1. FeCo4Ni4 [I4/mmm]: r2SCAN bulk modulus 213 GPa
2. DyPt8P2 [C2/m]: r2SCAN (remark: 4f moments left out) magnetic moment 0.00 μB/atom
3. SnGe7Te8 [R3m]: HSE06 with spin-orbit coupling spin splitting at the conduction edge in HSE06 1 meV, linear coefficient of the conduction edge's spin splitting in HSE06 0.12 eV Å, share of Rashba's pattern in the conduction edge's spins in HSE06 100 %, share of the conduction edge's spins on one axis in HSE06 50 %, overall share of the conduction edge's spins on one axis in HSE06 50 %, valley splitting of the valence edge in HSE06 0.000 meV
4. Sc2RhIn [P4/mmm]: r2SCAN volume 19.6 Å³/atom
5. InAlSb2 [P-4m2]: HSE06 with spin-orbit coupling where it matters, averaged at 300 K, over all directions mean hole mass in HSE06 0.30 mₑ
6. cubic perovskite BaNbO3(100) surface: PET-MAD, on structures that it relaxed and DFT didn't (remark: on the BaO side of (100), O next to Ba, H to Ba and O) barrier to splitting adsorbed H2O by a learned potential, which relaxed the structures 0.00 eV, transition-state energy for splitting H2O by a learned potential, which relaxed the structures -1.09 eV
7. Sr3AlO [Pm-3m]: r2SCAN density 3.67 g/cm³, energy above competing phases 20 meV/atom, cohesive energy 3.64 eV/atom, states at Fermi level 0.38 per eV per atom
8. Sr8HfTi7O24 [I4mm]: r2SCAN magnetic moment 0.00 μB/atom
9. MgTa2N4 [Cmcm]: HSE06 theoretical least direct gap 1.86 eV
10. CaSc2O4 (calcium scandium oxide) [Pnma]: DD-r2SCANH theoretical band gap 6.23 eV
11. BeP2 (beryllium diphosphide) [C2/c], Ti_{P}: the study of a defect (r2SCAN, against HSE06's band edges) defect's formation energy in mid-gap, under the growth that favours it 4.19 eV
12. KHS2O7 (potassium hydrogen pyrosulfate) [P21/c]: r2SCAN volume 13.7 Å³/atom
13. BaSr3Ti4O12(10-10) surface [R3m]: r2SCAN+rVV10 (remark: from the mean of two faces 0.4 eV apart) semilocal ionisation energy 6.46 eV, semilocal electron affinity 4.04 eV
14. CoGa35N36 [P3m1]: r2SCANh (remark: the magnetic order is undecided) largest atomic moment 2.78 μB, magnetisation 0.06 T
15. LiSiB(110) surface [F-43m]: r2SCAN+rVV10 work function 3.63 eV
16. La6Cu6O17 [C2/m]: r2SCAN+rVV10 elongation of the equilibrium shape 1.18, flatness of the equilibrium shape 1.054, share of the equilibrium shape on its main form of face 28 %, mean surface energy of the equilibrium shape 1.13 J/m², formation energy of a 5 nm particle -2.156 eV per atom, sphericity of the equilibrium shape 0.92
17. MgCdGe2P4 [I-4]: HSE06 theoretical least direct gap 2.15 eV, theoretical band gap with spin-orbit coupling 2.13 eV
18. Cs3Ag2F6 [C2/c]: HSE06+D3 theoretical least direct gap 2.56 eV, theoretical band gap with spin-orbit coupling 2.51 eV, density 5.30 g/cm³, energy above competing phases 11 meV/atom
19. BiInO2 [Pnma]: r2SCAN+rVV10 volume 16.6 Å³/atom
20. MnFeAl(102) surface [P4/nmm]: r2SCAN work function 4.29 eV
21. wolframite-type indium orthotantalate, gap: G0W0, wavelength: 589, thickness: 500: r2SCAN with independent particles and G0W0's gap, at 589 nm refractive index at 589 nm, if that lies below the direct gap 2.06, birefringence at 589 nm, if that lies below the direct gap 0.065
22. Li4Zr3O8 [P2/c]: r2SCAN bulk modulus 113 GPa
23. Sr4Hf3SnO12 [P-1]: an optimally tuned hybrid (PBE-based) tuned share of exact exchange at short range 27.3 %, spread of the Wannier function that it's tuned on 1.28 Å²
24. Cu2CdSiTeS3(010) surface [Cm]: the study of adsorption in HSE06+D4 (starting from r2SCAN's structures) (remark: at this coverage) adsorption energy of H by HSE06+D4 0.79 eV
25. TbAl4 [Imma]: r2SCAN (remark: 4f moments left out) magnetic moment 0.00 μB/atom
26. Eu5Al9 [R-3m], N_{i}: r2SCAN binding energy of one added N atom 1.65 eV, volume that one added N atom takes up -2.3 Å³, change of the cell's net moment with one N atom added 0.77 μB
27. Bi4TeS5(201) surface [C2/m]: r2SCAN+rVV10 (remark: may be polar) surface energy 0.32 J/m2
28. Ba3Mn2O8 (barium hypomanganate) [R-3m], (0001) facet: r2SCAN surface energy 0.50 J/m2
29. Y5Si3 [P63/mcm]: r2SCAN elongation of the equilibrium shape 1, flatness of the equilibrium shape 1.25, share of the equilibrium shape on its main form of face 26 %, mean surface energy of the equilibrium shape 1.31 J/m², formation energy of a 5 nm particle -0.534 eV per atom, sphericity of the equilibrium shape 0.97
30. Ba8SnGe7O24 [P1]: HSE06 volume 17.4 Å³/atom
31. NpRhGa5 [P4/mmm]: r2SCAN+rVV10 formation energy -0.56 eV/atom
32. Nd2O2Se (neodymium oxyselenide) [P-3m1]: r2SCAN density-of-states mass of the electrons 0.99 mₑ, density-of-states mass of the holes 1.95 mₑ, electrons' least distance to the next band, among the states near their edge 2.02 eV, electron mass in the lightest direction 0.56 mₑ, electron mass in the heaviest direction 0.82 mₑ, distance from the electrons' edge to the other spin's 0.00 eV